Computed values

[LAK on r2SCAN geometries] amorphous Ga-Zn mixed oxide with a molar Ga-to-Zn ratio of 2:1, O atom (bonded to 1 Ga and 2 Zn; 3.21 Å from the defect) at an O vacancy holding one H (charge +1; as H on metal; the missing O was bonded to 2 Ga and 1 Zn; nearest metals Zn at 1.7 Å, Ga at 1.8 Å, Ga at 3.1 Å, Ga at 3.3 Å and Ga at 3.3 Å) (remark: such values missed their lab check; a learned potential made the glass): ¹⁷O quadrupole coupling constant (C_Q) = -3.48 MHz
[HSE06 on r2SCAN geometries] amorphous indium gallium zinc oxide with an atomic ratio of In:Ga:Zn = 3:2:1, O atom (bonded to 2 In and 1 Ga at 1.82 to 2.20 Å), defect-free, quenched sample 5 (remark: such values missed their lab check; a learned potential made the glass; the sign means little, as η is near 1): ¹⁷O quadrupole coupling constant (C_Q) = 4.43 MHz
[HSE06 on r2SCAN geometries] amorphous Ga-Zn mixed oxide with a molar Ga-to-Zn ratio of 1:2, O atom (bonded to 4 Zn; to 5 Zn without the defect; 2.86 Å from the defect) at an O vacancy holding one H (charge +1; as H on metal; the missing O was bonded to 1 Ga and 3 Zn; nearest metals Ga at 1.9 Å, Zn at 2.0 Å, Zn at 2.5 Å, Zn at 2.6 Å and Zn at 3.5 Å) (remark: such values missed their lab check; a learned potential made the glass): ¹⁷O quadrupole coupling constant (C_Q) = 2.59 MHz
[DFT-r2SCAN] amorphous In-Ga oxide (In:Ga = 1:5), O atom (neighbours Ga at 1.87 Å (which has 4 O), Ga at 1.90 Å (4 O), Ga at 2.03 Å (4 O); 2.38 Å from the defect) at an O vacancy (charge 0; the missing O was bonded to 1 In and 2 Ga; nearest metals Ga at 1.4 Å, In at 1.7 Å, Ga at 2.6 Å, Ga at 3.5 Å and Ga at 3.5 Å) (remark: such values missed their lab check; a learned potential made the glass; includes a lasting rearrangement of the glass): ¹⁷O quadrupole coupling constant (C_Q) = 5.23 MHz, ηQ = 0.55
[HSE06 on r2SCAN geometries] amorphous In-Ga-Zn oxide (In:Ga:Zn = 2:1:1), O atom (of a hydroxyl; neighbours Zn at 2.00 Å (which has 4 O), In at 2.26 Å (5 O), In at 2.40 Å (5 O); H at 0.983 Å; 0.98 Å from the defect) at interstitial H (charge +1; as a hydroxyl; nearest metals Zn at 2.6 Å, In at 2.7 Å, In at 3.0 Å, In at 3.0 Å and In at 3.0 Å) (remark: such values missed their lab check; a learned potential made the glass; includes a lasting rearrangement of the glass): ¹⁷O quadrupole coupling constant (C_Q) = -5.39 MHz, ηQ = 0.20
[HSE06 on r2SCAN geometries] amorphous indium gallium zinc oxide with an atomic ratio of In:Ga:Zn = 1:4:1, O atom (bonded to 1 In and 2 Ga; 3.68 Å from the defect) at interstitial H (charge -1; as a hydroxyl; nearest metals Ga at 2.2 Å, Ga at 2.7 Å, Ga at 2.7 Å, Ga at 2.8 Å and In at 3.0 Å) (remark: such values missed their lab check; a learned potential made the glass; metals trap two of the electrons, and in HSE06 such forms are almost never as stable as charge +1; includes a lasting rearrangement of the glass): ¹⁷O quadrupole coupling constant (C_Q) = 5.45 MHz
[DFT-r2SCAN] amorphous indium gallium zinc oxide with an atomic ratio of In:Ga:Zn = 2:1:3, O atom (bonded to 2 In and 2 Zn; 3.31 Å from the defect) at an O vacancy holding one H (charge +1; as H on metal; the missing O was bonded to 2 In and 2 Zn; nearest metals Zn at 2.0 Å, In at 2.1 Å, In at 2.4 Å, Zn at 2.5 Å and Zn at 3.5 Å) (remark: such values missed their lab check; a learned potential made the glass): ¹⁷O quadrupole coupling constant (C_Q) = 3.32 MHz, ηQ = 0.57
[DFT-r2SCAN] amorphous InGaZnO4 of low density (5.53 g/cm³), O atom (bonded to 1 In and 3 Zn; 3.72 Å from the defect) at interstitial H (charge +1; as a hydroxyl; nearest metals Zn at 2.4 Å, Ga at 2.7 Å, Zn at 2.8 Å, Ga at 2.8 Å and Zn at 2.9 Å) (remark: such values missed their lab check; a learned potential made the glass; the sign means little, as η is near 1): ¹⁷O quadrupole coupling constant (C_Q) = 3.03 MHz, ηQ = 0.90
[HSE06 on r2SCAN geometries] amorphous form of Ga2O3, O atom (bonded to 3 Ga; 2.47 Å from the defect) at an O vacancy holding two H (charge +2; as one H on metal and a hydroxyl; the missing O was bonded to 3 Ga; nearest metals Ga at 1.9 Å, Ga at 2.3 Å, Ga at 2.5 Å, Ga at 2.7 Å and Ga at 2.9 Å) (remark: such values missed their lab check; a learned potential made the glass): ¹⁷O quadrupole coupling constant (C_Q) = 5.03 MHz
[LAK on r2SCAN geometries] amorphous In-Zn mixed oxide with a molar In-to-Zn ratio of 2:1, O atom (bonded to 3 In and 1 Zn; 3.49 Å from the defect) at interstitial H (charge +1; as a hydroxyl; nearest metals Zn at 2.4 Å, Zn at 2.6 Å, In at 2.7 Å, In at 2.9 Å and In at 2.9 Å) (remark: such values missed their lab check; a learned potential made the glass): ¹⁷O quadrupole coupling constant (C_Q) = 1.03 MHz
[HSE06 on r2SCAN geometries] amorphous Ga-Zn mixed oxide with a molar Ga-to-Zn ratio of 1:1, O atom (bonded to 1 Ga and 3 Zn; 3.43 Å from the defect) at an O vacancy (charge 0; the missing O was bonded to 2 Ga and 1 Zn; nearest metals Ga at 1.2 Å, Ga at 1.6 Å, Zn at 2.1 Å, Zn at 2.8 Å and Ga at 3.2 Å) (remark: such values missed their lab check; a learned potential made the glass): ¹⁷O quadrupole coupling constant (C_Q) = 2.17 MHz
[HSE06 on r2SCAN geometries] amorphous In-Ga mixed oxide with a molar In-to-Ga ratio of 1:2, O atom (bonded to 1 In and 2 Ga at 1.81 to 2.28 Å) (the lower in coupling of 2 such), defect-free, quenched sample 8 (remark: such values missed their lab check; a learned potential made the glass): ¹⁷O quadrupole coupling constant (C_Q) = 4.95 MHz
[LAK on r2SCAN geometries] amorphous In-Ga-Zn oxide (In:Ga:Zn = 2:1:2), O atom (bonded to 2 In, 1 Ga and 1 Zn; 2.62 Å from the defect) at interstitial H (charge -1; as H on metal; nearest metals Zn at 1.7 Å, Zn at 1.8 Å, In at 3.0 Å, Ga at 3.0 Å and In at 3.2 Å) (remark: such values missed their lab check; a learned potential made the glass; usually not the lowest form at this charge): ¹⁷O quadrupole coupling constant (C_Q) = 3.48 MHz
[DFT-r2SCAN] amorphous Ga-Zn mixed oxide with a molar Ga-to-Zn ratio of 5:1, O atom (bonded to 2 Ga and 1 Zn at 1.83 to 2.01 Å), defect-free, quenched sample 7 (remark: such values missed their lab check; a learned potential made the glass): ¹⁷O quadrupole coupling constant (C_Q) = 6.35 MHz, ηQ = 0.20
[HSE06 on r2SCAN geometries] amorphous In-Ga oxide (In:Ga = 2:1), O atom (bonded to 2 In and 2 Ga; 2.60 Å from the defect) at an O vacancy holding one H (charge -1; as H on metal; the missing O was bonded to 3 In and 1 Ga; nearest metals In at 1.9 Å, Ga at 2.1 Å, In at 2.1 Å, In at 2.6 Å and In at 3.3 Å) (remark: such values missed their lab check; a learned potential made the glass; the structure isn't a minimum in HSE06; it may ionize in a larger cell; metals trap two of the electrons, and in HSE06 such forms are almost never as stable as charge +1): ¹⁷O quadrupole coupling constant (C_Q) = -3.55 MHz
[HSE06 on r2SCAN geometries] amorphous In-Ga-Zn oxide (In:Ga:Zn = 3:1:1), O atom (bonded to 4 In; 3.77 Å from the defect) at interstitial H (charge +1; as a hydroxyl; nearest metals Ga at 2.4 Å, Zn at 2.4 Å, Zn at 2.7 Å, In at 3.0 Å and In at 3.2 Å) (remark: such values missed their lab check; a learned potential made the glass): ¹⁷O quadrupole coupling constant (C_Q) = 1.27 MHz